Simulation summary

Within DFT (r2SCAN), monoclinic Na2Ba2Pt12Ga3 (C2/m) is found to have a density of 13.97 g/cm³, an energy above competing phases of 52 meV/atom, a cohesive energy of 4.96 eV/atom and a states at Fermi level of 0.41 per eV per atom.

V2F5 (C2/c) was studied in r2SCAN+U, where its density equals 3.72 g/cm³ and its energy above competing phases equals 49 meV/atom.

Within DFT (r2SCAN), CsGaO2 (Ima2) is found to have a density of 5.46 g/cm³, an energy above competing phases of 14 meV/atom and a cohesive energy of 4.28 eV/atom.

Within DFT (r2SCAN), cubic ScCuSn (F-43m) is found to have a density of 6.34 g/cm³, an energy above competing phases of -134 meV/atom, a cohesive energy of 4.33 eV/atom and a states at Fermi level of 0.14 per eV per atom.

monoclinic mercury(I) nitrate (C2/m) was studied in r2SCAN+D4, where its density equals 5.61 g/cm³.

Within DFT (r2SCAN), orthorhombic GdLuGe (Pnma) is found to have a density of 8.97 g/cm³, an energy above competing phases of -16 meV/atom, a cohesive energy of 4.87 eV/atom and a states at Fermi level of 0.30 per eV per atom.

When PbMoO4 (I41/a) is measured, the density is 6.816 g/cm³ (wulfenite (scheelite type), 298 K, X-ray density, X-ray diffraction). Within r2SCAN+rVV10, wulfenite (PbMoO4) (I41/a) is found to have a density of 6.92 g/cm³, an energy above competing phases of -95 meV/atom and a cohesive energy of 5.42 eV/atom.

Within r2SCAN+rVV10, orthorhombic Cs3Mg2ZnBi3 (Pmmn) is found to have a density of 5.77 g/cm³, an energy above competing phases of 16 meV/atom and a cohesive energy of 2.24 eV/atom.